Simulation summary

formula; symmetry; functional; result
Sr2CoIr; R3m; r2SCAN+rVV10; density of states at the Fermi energy including spin-orbit interaction 0.63 per eV per atom
Bi1 Ga5 In4; Pmmn; r²SCAN; density of states at the Fermi energy including spin-orbit interaction 0.36 per eV per atom
Ag1 Au2 Sr2; P4/mbm; r²SCAN; density of states at the Fermi energy including spin-orbit interaction 0.34 per eV per atom
Ag3 Sn8 Sr3; C2/m; r²SCAN; density of states at the Fermi energy including spin-orbit interaction 0.32 per eV per atom
Co1 Ge2 Mn1 Yb1; I-4m2; r²SCAN; density of states at the Fermi energy including spin-orbit interaction 1.29 per eV per atom
Ce1 Ir1 Sb1; Pnma; r²SCAN; density of states at the Fermi energy including spin-orbit interaction 1.12 per eV per atom
Ga4 Hf1 Ru5; P4/mmm; r²SCAN; density of states at the Fermi energy including spin-orbit interaction 0.66 per eV per atom
Au2 K1 La1 Sb2; P-3m1; r2SCAN+rVV10; density of states at the Fermi energy including spin-orbit interaction 0.15 per eV per atom
Al1 Ir4 Ti3; Pmma; r²SCAN; "density of states at the Fermi energy including spin-orbit interaction 0.73 per eV per atom; atomisation energy per atom including spin-orbit effects 6.32 eV atom⁻¹"
MgIrZn4; P6/mmm; r²SCAN; "density of states at the Fermi energy including spin-orbit interaction 0.22 per eV per atom; atomisation energy per atom including spin-orbit effects 2.57 eV atom⁻¹"
In1 Ni3 Sn5; P6/mmm; r²SCAN; density of states at the Fermi energy including spin-orbit interaction 0.62 per eV per atom
ScMgIrZn; F-43m; r²SCAN; "density of states at the Fermi energy including spin-orbit interaction 0.54 per eV per atom; atomisation energy per atom including spin-orbit effects 3.94 eV atom⁻¹"
Mg4 Pt15 V1; P4/mmm; r²SCAN; "density of states at the Fermi energy including spin-orbit interaction 0.88 per eV per atom; atomisation energy per atom including spin-orbit effects 5.03 eV atom⁻¹"
Ac1 O1 P1 Re1; P4/nmm; r²SCAN; density of states at the Fermi energy including spin-orbit interaction 0.35 per eV per atom
Y11Pt4Ga9; Cmmm; r²SCAN; density of states at the Fermi energy including spin-orbit interaction 0.47 per eV per atom
Hf1 Nb2 Sn1; P4/mmm; r²SCAN; density of states at the Fermi energy including spin-orbit interaction 0.64 per eV per atom
In1 Si2 Te3 Y6; C2/m; r2SCAN+rVV10; density of states at the Fermi energy including spin-orbit interaction 0.32 per eV per atom
Ga4 Ir2 Sr3; C2/m; r²SCAN; density of states at the Fermi energy including spin-orbit interaction 0.58 per eV per atom
CsNa4Hg3F12; Im-3; r²SCAN; density of states at the Fermi energy including spin-orbit interaction 0.75 per eV per atom
Co1 Ta1 Te5; Cmcm; r2SCAN+rVV10; density of states at the Fermi energy including spin-orbit interaction 0.39 per eV per atom
Au3Sn2Ge; Cmc21; r²SCAN; density of states at the Fermi energy including spin-orbit interaction 0.41 per eV per atom
WMo4Cr; P4/mmm; r²SCAN; density of states at the Fermi energy including spin-orbit interaction 0.45 per eV per atom
Mg2 Pd1 Sn1; Pmmn; r²SCAN; density of states at the Fermi energy including spin-orbit interaction 0.22 per eV per atom
Mn1 Pd1 Te6; R-3; r2SCAN+rVV10; density of states at the Fermi energy including spin-orbit interaction 0.49 per eV per atom